First-principles data

## InCl in Cmcm
r²SCAN+rVV10 results
shear modulus μ: 8.8 GPa
Young's modulus (Y): 23.2 GPa
Poisson ratio (ν): 0.31
mass per unit volume: 4.44 g/cm^3
bulk modulus −V(∂P/∂V): 20.2 GPa
universal anisotropy: 2.1
measured: density 4.18 g/cm³ (red form)

## AgScSnS4 in Imma
DFT-r2SCAN results
shear modulus μ: 24.4 GPa
Young's modulus (Y): 65.7 GPa
Poisson ratio (ν): 0.35
mass per unit volume: 4.26 g/cm^3
bulk modulus −V(∂P/∂V): 71.3 GPa
universal anisotropy: 0.91

## CaPdSn2 in Cmcm
DFT-r2SCAN results
shear modulus μ: 26.7 GPa
Young's modulus (Y): 70.4 GPa
Poisson ratio (ν): 0.32
mass per unit volume: 6.86 g/cm^3
bulk modulus −V(∂P/∂V): 62.9 GPa
universal anisotropy: 1.1

## Ca4InSb in P4/mmm
DFT-r2SCAN results
shear modulus μ: 20.8 GPa
Young's modulus (Y): 50.9 GPa
Poisson ratio (ν): 0.23
mass per unit volume: 3.07 g/cm^3
bulk modulus −V(∂P/∂V): 31.0 GPa
universal anisotropy: 0.14

## Cu8Si in I4/mmm
DFT-r2SCAN results
shear modulus μ: 53.4 GPa
Young's modulus (Y): 145 GPa
Poisson ratio (ν): 0.35
mass per unit volume: 8.60 g/cm^3
bulk modulus −V(∂P/∂V): 166 GPa
universal anisotropy: 2.5

## Sc2CoCuGa4 in Amm2
DFT-r2SCAN results
shear modulus μ: 67.0 GPa
Young's modulus (Y): 168 GPa
Poisson ratio (ν): 0.26
mass per unit volume: 6.58 g/cm^3
bulk modulus −V(∂P/∂V): 114 GPa
universal anisotropy: 0.60

## AgSb3 in R-3m
r²SCAN+rVV10 results
shear modulus μ: 26.3 GPa
Young's modulus (Y): 70.0 GPa
Poisson ratio (ν): 0.33
mass per unit volume: 7.59 g/cm^3
bulk modulus −V(∂P/∂V): 69.9 GPa
universal anisotropy: 4.2

## Zr3TaS8 in R-3m
r²SCAN+rVV10 results
shear modulus μ: 22.4 GPa
Young's modulus (Y): 56.7 GPa
Poisson ratio (ν): 0.27
mass per unit volume: 4.42 g/cm^3
bulk modulus −V(∂P/∂V): 31.5 GPa
universal anisotropy: 8.7

## As2S3 in C2/m
r²SCAN+rVV10 results
shear modulus μ: 19.1 GPa
Young's modulus (Y): 45.8 GPa
Poisson ratio (ν): 0.20
mass per unit volume: 3.75 g/cm^3
bulk modulus −V(∂P/∂V): 18.3 GPa
universal anisotropy: 3.0
measured: As2S3 (amorphous): Young's modulus 15.9 GPa (298 K), Poisson's ratio 0.305 (glass), bulk modulus 13 GPa; As2S3 (amorphous, glass): shear modulus 6.48 GPa; As2S3 (phase not stated): density 3.5 g/cm³

## MnTa3(PO4)6 in P1
r²SCAN+U results
shear modulus μ: 26.9 GPa
Young's modulus (Y): 70.6 GPa
Poisson ratio (ν): 0.31
mass per unit volume: 4.07 g/cm^3
bulk modulus −V(∂P/∂V): 61.1 GPa
universal anisotropy: 6.7

## C10H6Cl6CoN2 in P-4b2
r²SCAN+rVV10 results
shear modulus μ: 8.2 GPa
Young's modulus (Y): 21.2 GPa
Poisson ratio (ν): 0.30
mass per unit volume: 2.13 g/cm^3
bulk modulus −V(∂P/∂V): 17.2 GPa
universal anisotropy: 1.5

## Sc3MnIr4 in P4/mmm
DFT-r2SCAN results
shear modulus μ: 86.3 GPa
Young's modulus (Y): 224 GPa
Poisson ratio (ν): 0.30
mass per unit volume: 12.5 g/cm^3
bulk modulus −V(∂P/∂V): 186 GPa
universal anisotropy: 0.20